{"compound": "Mg7NiSi4O16", "space_group": "P-1", "system": "at 300 K", "method": "r2SCAN+U", "third-order anharmonic force in classically sampled thermal configurations as a percent of the harmonic force": 13, "four-phonon share of heat-carrying phonon scattering in per cent": 3, "100 × κC/(κP + κC)": 6}
{"compound": "cubic Y3Al5S12", "space_group": "Ia-3d, no. 230", "system": "at 600 K", "method": "r2SCAN meta-GGA", "third-order anharmonic force in classically sampled thermal configurations as a percent of the harmonic force": 24, "four-phonon share of heat-carrying phonon scattering in per cent": 6, "100 × κC/(κP + κC)": 42}